DFT results

L12 Fe3Ni (Pm-3m) | r2SCAN (remark: doubtful) | ΔH$_{mix}$ from the Fm-3m end members Ni and Fe: -544.8 meV atom⁻¹
awaruite (Ni$_3$Fe) | EAM (force field) (remark: doubtful: the cell and its end members may not have kept one structure) | ΔH$_{mix}$ from the Fm-3m end members Ni and Fe: -102.6 meV atom⁻¹